Calculations on substitutional arsenic on the silicon site paired with substitutional vanadium on the silicon site in 4H-SiC (Si(h) and Si(k) sites, total magnetization 0 μ_B (q = +2) and 1 μ_B (q = +1)) with HSE06 (remark: the pair isn't bound at some charges) yield a transition level above valence band (+2/+1) of 0.56 eV and a transition level below conduction band (+2/+1) of 2.58 eV. With HSE06, we obtain for substitutional carbon on the indium site in Al3InP4 [P-43m] (ordered phase of the alloy) (remark: a charge may not be stable; the host's gap may be too narrow; this method missed its lab check) a transition level above valence band (+1/0) of 1.71 eV, a transition level below conduction band (+1/0) of 0.69 eV, a transition level above valence band (0/-1) of 1.73 eV and a transition level below conduction band (0/-1) of 0.67 eV. With r2SCAN+rVV10 with HSE06 band edges + a hydrogenic model with r2SCAN's band mass, we obtain for substitutional bromine on the sulfur site in 1T-HfS2 (remark: this method missed its lab check) a transition level above valence band (+1/0) of 1.83 eV and a transition level below conduction band (+1/0) of 0.02 eV. Calculations on a vacancy on the boron sublattice in zinc blende BN (spin-polarized, total moment 1 μB at charge state -2 and 0 μB at charge state -3) with r2SCAN (remark: this method missed its lab check) yield a transition level above valence band (-2/-3) of 3.01 eV and a transition level below conduction band (-2/-3) of 1.99 eV. With HSE06, we obtain for the gallium-gallium pair (Ga(Mg)–Ga(Mg)) in rock salt MgO (ground-state configuration in each charge state) (remark: the pair may not be bound; not checked against measurements) a transition level above valence band (0/-2) of 5.95 eV, a pressure coefficient of the transition level's height above the valence band (0/-2) of 54 meV/GPa and a pressure coefficient of the transition level's depth below the conduction band (0/-2) of 10 meV/GPa. With DD-RSH-CAM, we obtain for Cr on Si's site in Si2CN4 [Aea2] (remark: less sure for a partly filled d or f shell; a charge may not be stable; the carriers may be the host's own; this method missed its lab check) a transition level above valence band (+2/+1) of 0.21 eV, a transition level below conduction band (+2/+1) of 7.25 eV, a transition level above valence band (-2/-4) of 7.42 eV and a transition level below conduction band (-2/-4) of 0.04 eV. Calculations on the aluminum-vacancy pair (Al(Zn)–V(Zn)) in ZnGaInO4 [P2/m] (ordered cations, spin moment of 1 μB in the +2 charge state and 0 μB in the +1 charge state) with HSE06 (remark: one charge is never the lowest (negative U)) yield a transition level above valence band (+2/+1) of 1.04 eV and a transition level below conduction band (+2/+1) of 1.98 eV. Calculations on an interstitial cobalt atom in cubic CeO2 with r2SCAN with HSE06 band edges (remark: a lower state may be missing; less sure for a partly filled d or f shell; r2SCAN misplaces the host's 4f levels; a charge may not be stable; an unsure finite-size correction; the host's gap may be too narrow) yield a transition level above valence band (+5/+4) of 0.00 eV and a transition level below conduction band (+5/+4) of 3.62 eV.